At the PBEsol level, Cu4AuEr [No. 216] ((001) plane strained biaxially by +2.4%, remaining dimensions unchanged) shows an average distance from each atom to its closest neighbor of 2.629 angstrom, a shortest bond length from Cu to its first coordination sphere of 2.485 angstrom and a d_max from Cu to its first coordination shell of 2.537 angstrom.
At the r2SCAN level, Zn4Cd4S7Se [No. 156] (cell parameters taken from Mg4Zn4S7Se) (remark: without LO-TO splitting) shows an ω_max(Γ) of 364 cm-1.
According to r2SCAN, SrRuSi3 [I4mm] (on the lattice of SrRuGe3) has a N(E) within ~0.2 eV of E_F of 0.555 states/eV per atom, a free-carrier plasma energy averaged over all directions of 3.961 eV, an in-plane Drude plasma frequency of 4.084 eV, a c-axis Drude plasma frequency of 3.703 eV, a direction-averaged ρλ of 16.02 10⁻¹⁶ Ω m² and a bulk resistivity × MFP, basal plane of 15.17 10⁻¹⁶ Ω m².
At the vdW-DF3-opt1 level, CdAgNaGeSe4 [No. 82] shows a volume per atom of 27 Å³/atom.
According to GFN1-xTB (tight binding), pyrite-type SiN2 (biaxial ε_∥ = +2.4%, (001) plane) has a volume per atom of 8 Å³/atom.
According to PBEsol, Zn2AuPt3 [No. 123] has a N(E) within ~0.4 eV of E_F of 0.331 states/eV per atom.
According to r2SCAN, HfLi2K2Te4 [No. 21] has a volume per atom of 35 Å³/atom.
At the r2SCAN level, Co4AgTa [No. 216] (cell parameters taken from TaRhCo4) shows a N(E) within ~0.2 eV of E_F of 1.039 states/eV per atom, a DOS spin polarization near E_F of -59.74 % and a largest local spin magnetic moment μ_spin of 1.669 μB.